First-principles data

When C15 ScNi2 is calculated with r2SCAN meta-GGA, the ρ(300 K) is 26.8 μΩ·cm.

When LuAu4Sn (P6/mmm) is calculated with HSEsol, the theoretical bandgap energy is 0.00 eV.

When rhombohedral In3GaSe3S (R3m, no. 160) (shear strain of +3% between the [1-100] and [0001] directions) is calculated with HSE06+D3(BJ), the lowest optical phonon frequency at Γ (imaginary shown as negative) is 16.30 cm-1.

When tetragonal LiCuAl2S4 (I-4, no. 82) (at the lattice parameters of LiCuAl2Se4) is calculated with GW (G0W0@r²SCAN), the theoretical bandgap energy is 2.73 eV.

When orthorhombic ZrMoN2 (Pmmn, no. 59) (at the lattice parameters of ZrTiN2) is calculated with DFT (PBEsol), the electronic DOS in a window of about ±0.2 eV centered on the Fermi energy is 0.574 states/eV per atom.

When monoclinic AgCNS (Cm, no. 8) is calculated with HSE06 hybrid DFT, the largest normal-mode wavenumber at the simulation cell's Brillouin-zone center is 2264 cm-1.

We ran DFT (PBEsol) on Y2O2Te (I4/mmm) (remark: doubtful) and found that its lattice thermal conductivity parallel to c (300 K) is 1.215 W/m·K.

When hexagonal Lu4SnN2S (P-6m2, no. 187) (at the lattice parameters of Sc4SnN2S) is calculated with DFT (PBEsol), the ρ_ab (phonon-limited, 300 K) is 9.209 μΩ·cm, the c-axis resistivity due to electron-phonon scattering at 300 K is 183.9 μΩ·cm, the λ_e-ph is 0.195 and the electron MFP at 300 K is 14.31 nm.

When rhombohedral Ba3Lu4O9 (R32, no. 155) (+1% isotropic strain within the (0001) plane) is calculated with r²SCAN+D3(BJ), the ⟨ε_∞⟩ is 4.007, the directionally averaged long-wavelength refractive index is 2.002 and the refractive index difference n_e − n_o is 0.035.

We ran DFT (PBEsol) on tetragonal Pt3Al (I4/mcm, no. 140) and found that its volume is 14.5 Å3/atom.

We ran DFT (PBEsol) on monoclinic HfMnAu4 (C2/m, no. 12) (shear strain of +4.5% between the [010] and [100] directions) and found that its electronic DOS in a window of about ±0.2 eV centered on the Fermi energy is 0.385 states/eV per atom, its spin polarisation near the Fermi level is 31.21 %, its largest atomic spin magnetic moment is 3.997 Bohr magnetons, its E(ε) − E(0) is 8.709 meV/atom and its shear stress is 3.607 GPa.

We ran r2SCAN meta-GGA on tetragonal Nb4CuIn (I422, no. 97) and found that its electronic DOS in a window of about ±0.4 eV centered on the Fermi energy is 0.862 states/eV per atom.